Calculated properties

Crystal & Space group & Case & Method & Remark & Result \\
\hline
AuNbI6 & P-31c & - & r2SCAN+rVV10 & - & min ω$_{opt}$(Γ) -17 cm-1; maximum phonon frequency ω$_{max}$ at the Gamma point (no NAC) 200 cm-1 \\
Na$_{2}$Pb$_{2}$O$_{5}$ & P2$_{1}$/m & - & DFT-r2SCAN & - & formation enthalpy -1.29 eV atom⁻¹ \\
Hf$_{3}$Ti$_{2}$Rh$_{3}$ & P6$_{3}$/mcm & - & DFT-r2SCAN & - & formation enthalpy -0.72 eV atom⁻¹ \\
YbNiIn$_{2}$ & Cmcm & - & DFT-r2SCAN & - & formation enthalpy -0.47 eV atom⁻¹ \\
Mn$_{3}$Cl$_{8}$ & C2/m & - & r2SCAN+U+rVV10 & - & ρ 3.04 g/cm^3; energy relative to the most stable decomposition products 30 meV atom⁻¹ \\
MgGeP$_{2}$ & Pna2$_{1}$ & - & DFT-r2SCAN & - & magnetic moment per atom 0.00 μB per atom \\
Eu$_{2}$Pd$_{5}$AuH & Pmmm & - & the free ion's multiplets & - & free-ion μ$_{eff}$ of the f ion at 300 K 3.1 μ_B \\
ScFeCo$_{5}$P$_{4}$ & Amm2 & - & DFT-r2SCAN & - & maximum on-site magnetic moment 1.00 μ_B; μ_0M_s 0.28 T; absolute value of the spin polarization at E$_{F}$ 4 %; ferromagnetic stabilization energy relative to the lowest competing magnetic order 63 meV per magnetic atom \\
NaFePO5 & P1 & - & r2SCAN+U & - & formation enthalpy -2.05 eV atom⁻¹ \\
La$_{4}$B$_{7}$C$_{9}$ & Imm2 & - & DFT-PBE & - & formation enthalpy -0.35 eV atom⁻¹ \\
Si$_{2}$H$_{6}$BrCl & Cm & - & r2SCAN+D4 & - & magnetic moment per atom 0.00 μB per atom \\
Hg$_{3}$MnTe$_{4}$ & P-43m & - & DFT-r2SCAN & - & maximum on-site magnetic moment 4.37 μ_B; μ_0M_s 0.00 T; ferromagnetic stabilization energy relative to the lowest competing magnetic order -19 meV per magnetic atom \\
PaGe$_{3}$ & Pm-3m & - & DFT-r2SCAN & - & magnetic moment per atom 0.00 μB per atom \\
MgFe$_{3}$O$_{2}$(PO$_{4}$)$_{2}$ & P2$_{1}$/c & - & a study of an altermagnet's splitting in HSE06 (with r2SCAN+U's k-mesh correction) & from a coarse k-mesh & HSE06 mean altermagnetic band splitting 0.014 eV \\
Ti$_{3}$Ge & Cmcm & spin polarisation off & DFT-r2SCAN & - & formation enthalpy -0.44 eV atom⁻¹ \\
CsGeBr$_{2}$Cl & Cm & gap: HSE06, wavelength: 589, thickness: 500 & r2SCAN with independent particles and HSE06's gap, where absorption reaches 1 per μm & - & E(α = 1 μm⁻¹) 1.76 eV \\